| crystal | space group | case | method | remark | result |
|---|---|---|---|---|---|
| orthorhombic Ca$_2$Si | Pnma | N$_{\mathrm{Si}}$ defect | r2SCAN with HSE06 band edges | - | unpaired electrons (charge +1) 0.00; unpaired electrons (charge 0) 1 |
| Bi2W2O9 | Pbcn | Bi on W's site | r2SCAN with HSE06 band edges | - | unpaired electrons (charge +2) 1; unpaired electrons (charge +1) 0.00; unpaired electrons (charge 0) 1; unpaired electrons (charge -1) 0.00 |
| wolframite-type GaTaO4 | P2/c | interstitial O | r2SCAN with HSE06 band edges | - | unpaired electrons (charge +2) 0.00; unpaired electrons (charge +1) 1; unpaired electrons (charge 0) 0.00; unpaired electrons (charge -2) 0.00 |
| Ba$_2$(BO$_3$)Br | P-3m1 | Br$_{\mathrm{i}}$ defect | r2SCAN with HSE06 band edges | further charges may be stable | unpaired electrons (charge 0) 1; unpaired electrons (charge -1) 0.00 |
| Ag$_2$SO$_3$ | P2$_1$/c | Cl$_{\mathrm{O}}$ defect, site 4e at 0.31 0.69 0.47 | r2SCAN with HSE06 band edges | further charges may be stable | unpaired electrons (charge +1) 0.00; unpaired electrons (charge 0) 1; unpaired electrons (charge -1) 0.00 |
| BaMo4O8(PO4)2 | I-42m | Cl on O's site, site 8i at 0.14 0.14 0.22 | r2SCAN with HSE06 band edges | further charges may be stable | unpaired electrons (charge +1) 0.00; unpaired electrons (charge 0) 1; unpaired electrons (charge -1) 2 |
| AgMg$_2$AlSe$_4$ | I-42m | Ag$_{\mathrm{Mg}}$ defect | r2SCAN+rVV10 with HSE06 band edges | - | unpaired electrons (charge 0) 1; unpaired electrons (charge -1) 0.00 |
| Cd4Te3S | Pmm2 | Te on Cd's site, site 1a at 0 0 0 | r2SCAN+rVV10 with HSE06 band edges | - | unpaired electrons (charge +2) 0.00; unpaired electrons (charge +1) 1; unpaired electrons (charge 0) 0.00; unpaired electrons (charge -1) 1 |